Simulation summary

[HSE06 ΔSCF on r2SCAN+rVV10 geometries] bare alpha-Al2O3 (0001), surface Al atom (bonded to 3 O, and to C of the adsorbate; 0.2 Å above the adsorbate-free surface's top heavy atom) beside intact adsorbed GaEt3, θ = 0.73 nm⁻² (remark: its lab check passed, but had no case like this; at best metastable, as a reacted form is lower): Al 2p3/2 binding energy shift relative to the substrate peak = 0.39 eV